Task: estimate the optB88-vdW//rev-vdW-DF2 result for the decomposition of chemisorbed or physisorbed CH2CCHC to surface-bound CHCCHC and H on Al/Ir-terminated IrAl(110) (remark: not checked against measurements).
Answer: ΔrE for separately adsorbed species -0.10 eV

Task: estimate the r²SCAN+rVV10 result for the reaction Ru(tmm)(CO)3 → Ru(tmm)(CO)2* + CO* (Ru(tmm)(CO)3 = tricarbonyl(trimethylenemethane)ruthenium) at a full inhibitor layer of bis(dimethylamino)dimethylsilane (bound by SiMe2(NMe2)2 → SiC6H17N2* + ½ H2; 2.0 per nm²) on clean molybdenum (110) surface (1.54 nm² periodic slab model) (remark: not checked against measurements; the inhibitors move aside, over an unknown barrier).
Answer: reaction energy with the products still adsorbed, referenced to the separated reactants -2.87 eV